Calculated properties

## trigonal AlGa2PSb2 (P3m1, no. 156), ε_[1-100] = +0.75%, uniaxial
PBEsol results
mean density of states in a window of roughly ±0.2 eV centred on EF: 0.047 states/eV per atom
strain energy per atom: 0.365 meV atom⁻¹
applied uniaxial stress (σ > 0 for tension): 0.612 GPa

## LiAlS2 (I-42d)
r2SCAN results
cell volume per atom: 19.8 A^3/atom

## tetragonal ordered RbMg0.5Cd0.5As (P-4m2, no. 115)
LDA results
elastic Debye temperature θD: 194.2 K

## In5P4Sb (Cm)
PET-OMAD-S+D3(BJ) (machine-learned potential) results
lowest optical-branch frequency at the BZ center (negative for an imaginary mode): 41.34 1/cm

## Ta4GaC2As (P-6m2)
MACE-MPA-0 (machine-learned potential) results
single-crystal elastic constant C44: 120.4 GPa
Hill-averaged Poisson ratio: 0.285
polycrystalline longitudinal sound velocity: 5.184 km s⁻¹
polycrystalline transverse sound velocity: 2.843 km s⁻¹
elastic Debye temperature θD: 388.7 K

## tetragonal TaCaNO2 (P4mm, no. 99)
PBEsol results
effective mass of electrons: 0.53 m0

## rhombohedral ordered Hg0.4Zn0.6S0.6Se0.4 (R3m, no. 160)
r2SCAN results
cell parameter a: 3.991 Å
cell parameter along the c axis: 50.40 Å
ρ: 6.099 g/cm³
average nearest-neighbor distance: 2.418 Å

## Al3W2V (P4/mmm), on the lattice of Ta3W2V
r2SCAN results
remark: without LO-TO splitting
highest phonon wavenumber at q = 0 (without LO–TO splitting): 367 1/cm

## BaHN (Pnma)
vdW-DF-cx results
remark: doubtful
harmonic average of the effective mass of holes over crystal directions: 0.742 m0

## TiNiCuAl (F-43m), -0.5% biaxial strain in the (001) plane
r2SCAN results
mean density of states in a window of roughly ±0.2 eV centred on EF: 0.480 states/eV per atom
average vF: 3.286 10⁵ m/s
strain energy per atom: 0.349 meV atom⁻¹
average in-plane stress (σxx + σyy)/2 (tensile > 0): -0.858 GPa

## MnFeSe2 (P-4m2)
LDA results
remark: without LO-TO splitting
highest phonon wavenumber at q = 0 (without LO–TO splitting): 359 1/cm

## trigonal Cd3BeMg2Te6 (P3m1, no. 156)
HSE06 results
theoretical minimum vertical band gap: 1.980 eV

## tetragonal Ni2YSi2 (I4/mmm, no. 139), (110) biaxial strain, ε = +2%
r2SCAN results
mean density of states in a window of roughly ±0.2 eV centred on EF: 0.627 states/eV per atom
strain energy per atom: 8.977 meV atom⁻¹
average in-plane stress (σxx + σyy)/2 (tensile > 0): 4.533 GPa

## tetragonal ordered Mg0.25Cd0.25Zn0.5S (P-42m, no. 111)
r2SCAN results
cell volume per atom: 21.7 A^3/atom

## K2GeBr4 (C2/m), +1% biaxial strain in the (001) plane, other dimensions held
r2SCAN results
lowest optical-branch frequency at the BZ center (negative for an imaginary mode): -78.20 1/cm
average high-frequency dielectric constant: 3.675
zero-frequency electronic refractive index (directional average): 1.917

## hexagonal Rh3BaB2 (P6/mmm, no. 191), (0001) biaxial strain, ε = +1%
PBEsol results
lowest optical-branch frequency at the BZ center (negative for an imaginary mode): 81.46 1/cm

## YCl (C2/m)
HSE12s results
mean density of states in a window of roughly ±0.4 eV centred on EF: 1.017 states/eV per atom

## monoclinic Al4GaInP2As4 (Cm, no. 8), (100) biaxial strain, ε = +2%
r2SCAN results
remark: without LO-TO splitting
highest phonon wavenumber at q = 0 (without LO–TO splitting): 412 1/cm

## rhombohedral YCsSSe (R3m, no. 160)
r2SCAN results
E_f: -2.08 eV atom⁻¹

## orthorhombic WYO4 (Cmmm, no. 65), (001) biaxial strain, ε = -1%
r2SCAN results
cell volume per atom: 12.8 A^3/atom

## tetragonal Li2KF3 (I4/mmm, no. 139)
r2SCAN results
lowest optical-branch frequency at the BZ center (negative for an imaginary mode): 103.5 1/cm
average high-frequency dielectric constant: 1.986
zero-frequency electronic refractive index (directional average): 1.409
extraordinary minus ordinary refractive index: 0.001

## tetragonal ordered Cs0.5Na0.5LiSe (P4mm, no. 99)
HSE06 results
theoretical minimum vertical band gap: 2.911 eV

## tetragonal CoNbTiSi2 (I-4m2, no. 119)
PBEsol results
theoretical band-gap energy: 0.00 eV

## monoclinic Sb2S5 (antimony(V) sulfide) (C2/c, no. 15)
r²SCAN-L results
theoretical minimum vertical band gap: 0.362 eV